DFT results

compound; space group; system; functional; remark; result
in-layer Co interstitial in free-standing InSe monolayer; -; -; r2SCAN+rVV10; not checked against measurements; E_f^0 referenced to hcp cobalt 1.85 eV
initially clean Cu(111) with 4.6 O atoms added per nm²; -; recoil ejection of Cu from the surface, outward normal kick of 6.947 eV, Cu site with 9 Cu-Cu and 1 Cu-O bonds to the surface, 1.10 Å down from the uppermost atom, 0.66 nm² surface cell at 0 K, one trajectory; r2SCAN molecular dynamics; -; "backward pull on the Cu atom 104.3 fs into the trajectory 1.90 eV/Å; backward pull on the Cu atom 134.3 fs into the trajectory 1.38 eV/Å"
TaN; P-62m; Mg in solid solution, chemical-potential range limited by precipitation of the pure elements or by vacancies forming spontaneously, without other compounds as competing phases; r²SCAN; "this method missed its lab check; may not be converged with the cell's size; this route is in doubt"; "Ta-rich equilibrium activation enthalpy of diffusion via V_Ta, with its most stable site as the zero of energy 7.22 eV; activation energy for Ta-vacancy-mediated diffusion at equilibrium under N-rich conditions, referenced to the most stable site 4.52 eV"
wurtzite AlN with Mg on 8.33% of the cation sites and Sn on 8.33% of the cation sites; -; stress-free, one quasi-random Al40Mg4Sn4N48 cell, uniform polarization reversal through the layered hexagonal structure; r2SCAN+rVV10; -; "mean distance moved by the anions relative to the cations 1.184 Å; mean effective charge of an anion over its switching displacement -2.98 e"
gas-phase dissociation NbCl5(SMe2)⁺ (in loosely held pieces) → NbCl5⁺ + Me2S; -; -; ωB97M-V//ωB97X-D3(BJ); "not checked against measurements; DFT may falsely share the charge between the ion's pieces"; dissociation energy at 0 K 2.22 eV
COOH(ads) → CO2(ads) + H(ads) on C54-TiSi2(131) (Si/Ti termination, a < b < c); -; -; RPBE//rev-vdW-DF2; -; intrinsic activation energy of the surface step, from the adsorbed reactant 0.45 eV
clean Ru(0001) surface; -; C atom (bonded to 3 H and Hf, and to 3 Ru of the surface) of intact adsorbed HfCp2Me2, surface coverage 0.99 nm⁻²; PBEsol ΔSCF on r2SCAN+rVV10 geometries; "its lab check passed, but had no case like this; partly dissociated, with a bond stretched by over 18%"; C 1s binding energy (referenced to the Fermi level, calibrated to one measured line) 284.97 eV
BiSbTe3; P2/m; interstitial P, chemically ordered alloy; r2SCAN+rVV10 with HSE06 band edges; "a lower state may be missing; a charge may not be stable; a further charge may be stable; this method missed its lab check"; "most positive stable charge state 3 e; q_min (lowest stable charge state) -1 e"